Ir2LaSi (Cmcm, orthorhombic); r2SCAN; R(450 nm) 50 %; R(550 nm) 52 %; R(633 nm) 50 %; R(650 nm) 51 %
GaHfN2Ta2 (P63/mmc, hexagonal); r2SCAN; R(450 nm) 64 %; R(550 nm) 57 %; R(633 nm) 57 %; R(650 nm) 56 %
IrSc2Si (Amm2, orthorhombic); r2SCAN; R(450 nm) 48 %; R(550 nm) 59 %; R(633 nm) 65 %; R(650 nm) 65 %
B2Ca2Pd6PtSr (R-3m, rhombohedral); r2SCAN; R(450 nm) 50 %; R(550 nm) 58 %; R(633 nm) 57 %; R(650 nm) 58 %
C2HfS2Ti3 (P3m1, trigonal); r2SCAN; R(450 nm) 34 %; R(550 nm) 43 %; R(633 nm) 49 %; R(650 nm) 50 %
Ni8Pd (I4/mmm, tetragonal); r2SCAN; R(450 nm) 68 %; R(550 nm) 72 %; R(633 nm) 74 %; R(650 nm) 74 %
Pd8Au2Sn (C2/m); r2SCAN; R(450 nm) 57 %; R(550 nm) 61 %; R(633 nm) 64 %; R(650 nm) 65 %
LiMg4PdAu2 (R-3m); r2SCAN; R(450 nm) 62 %; R(550 nm) 57 %; R(633 nm) 79 %; R(650 nm) 81 %
SrMg3In (P21/m); r2SCAN; R(450 nm) 69 %; R(550 nm) 66 %; R(633 nm) 65 %; R(650 nm) 64 %
In6PdRh5 (Cmmm, orthorhombic); r2SCAN; R(450 nm) 38 %; R(550 nm) 46 %; R(633 nm) 49 %; R(650 nm) 49 %
CaNiPN (P4/nmm); r2SCAN; R(450 nm) 26 %; R(550 nm) 23 %; R(633 nm) 15 %; R(650 nm) 14 %
GaPd5Sc6 (Cmmm, orthorhombic); r2SCAN; R(450 nm) 25 %; R(550 nm) 37 %; R(633 nm) 53 %; R(650 nm) 56 %
La6ScZn5 (Cmmm, orthorhombic); r2SCAN; R(450 nm) 63 %; R(550 nm) 58 %; R(633 nm) 62 %; R(650 nm) 62 %
Sc2IrPd (Fm-3m); r2SCAN; R(450 nm) 31 %; R(550 nm) 52 %; R(633 nm) 65 %; R(650 nm) 67 %
Ag2Au8Y (C2/m, monoclinic); r2SCAN; R(450 nm) 47 %; R(550 nm) 67 %; R(633 nm) 72 %; R(650 nm) 73 %
Ga5Mg6N (R-3c, rhombohedral); r2SCAN; R(450 nm) 60 %; R(550 nm) 58 %; R(633 nm) 56 %; R(650 nm) 56 %